We ran HSE06 on an O vacancy plus added NH near the interface between amorphous HfO2 and the amorphous In2O3 beneath it (1.3 Å into the amorphous In2O3 from interface 1) (remark: one site in one model; the glass itself may hold the carrier; the passivant doesn't stay bonded at the defect; includes a wider rearrangement of the stack; this method missed its lab check) and found that its (+4/0) charge transition level above the VBM of amorphous In2O3 is 1.89 eV.